Calculated properties

Calculations on CsAlSi (P4/nmm, #129) with PBEsol yield a minimum eigenvalue of the electron-phonon resistivity tensor ρ_e-ph at 300 K of 42.06 μΩ-cm, a maximum-to-minimum directional resistivity ratio of 41.52, an electron-phonon resistivity at 77 K in the Ziman approximation of 8.62 μΩ-cm, a phonon-limited (1/ρ)(dρ/dT) at T = 300 K of 0.38 % per K, an electron momentum relaxation time at 300 K (Drude model) of 14.5 fs and a ħω_p (PBEsol) of 2.33 eV. With PBEsol, we obtain for NaCl-type LaBi a minimum eigenvalue of the electron-phonon resistivity tensor ρ_e-ph at 300 K of 39.22 μΩ-cm, a maximum-to-minimum directional resistivity ratio of 1.00, an electron-phonon resistivity at 77 K in the Ziman approximation of 7.87 μΩ-cm, a phonon-limited (1/ρ)(dρ/dT) at T = 300 K of 0.35 % per K, an electron momentum relaxation time at 300 K (Drude model) of 46.8 fs and a ħω_p (PBEsol) of 1.63 eV. Calculations on LiLaI2 (P-3m1, #164) with r²SCAN yield a minimum eigenvalue of the electron-phonon resistivity tensor ρ_e-ph at 300 K of 42.15 μΩ-cm, a maximum-to-minimum directional resistivity ratio of 17.40, a r2SCAN electron-phonon resistivity at 77 K in the Ziman approximation of 13.95 μΩ-cm, a phonon-limited (1/ρ)(dρ/dT) at T = 300 K from r2SCAN of 0.34 % per K, a Drude momentum relaxation time at T = 300 K calculated with r²SCAN of 13.5 fs and an unscreened plasma frequency ω_p from the r²SCAN functional of 2.43 eV. Calculations on SrLuS2 (R-3m, #166) with PBEsol yield a minimum eigenvalue of the electron-phonon resistivity tensor ρ_e-ph at 300 K of 16.76 μΩ-cm, a maximum-to-minimum directional resistivity ratio of 1.23, an electron-phonon resistivity at 77 K in the Ziman approximation of 2.86 μΩ-cm, a phonon-limited (1/ρ)(dρ/dT) at T = 300 K of 0.36 % per K, an electron momentum relaxation time at 300 K (Drude model) of 11.6 fs and a ħω_p (PBEsol) of 4.85 eV.